When a neutral Ga atom on In's site in clean InAs(001)-β2(2×4) (slab model with a 2.96 nm² lateral cell) is calculated with r2SCAN+rVV10 (remark: this method missed its lab check), the segregation energy from the sixth atomic layer to the second atomic layer (a fourfold site) (negative if favourable) is 0.16 eV, the segregation energy from the sixth atomic layer to the second atomic layer (a threefold site) (negative if favourable) is 0.10 eV and the segregation energy from the sixth atomic layer to the fourth atomic layer (negative if favourable) is -0.01 eV.
We ran HSE06-D3(BJ)//r2SCAN+rVV10 on a neutral Si atom on As's site in bare GaAs(111)A-(2×2) (slab model with a 1.66 nm² lateral cell) (remark: r2SCAN+rVV10 missed its lab check; a carrier lies partly on the slab's underside; its electronic state is in doubt) and found that its segregation energy from the sixth atomic layer to the second atomic layer (a fourfold site) (negative if favourable) is -0.13 eV, its segregation energy from the sixth atomic layer to the second atomic layer (a threefold site) (negative if favourable) is -0.16 eV and its segregation energy from the sixth atomic layer to the fourth atomic layer (negative if favourable) is -0.04 eV.